DFT results

crystal & space group & case & functional & remark & substitutional energy [eV] \\
\hline
MoWTa$_2$C$_4$ & C2, monoclinic & P$_{C}$ defect (next to 2 Mo, 3 Ta and 1 W), on 1 of 12 sublattice sites & PET-OMAD-S (machine-learned potential) & - & -0.04 \\
InGaSeTe & P3m1 & Si substituting for Ga (next to 1 In and 3 Te), 1 in 8 & revPBE+D3 & doubtful: it includes the strain energy of another functional's geometry & 1.50 \\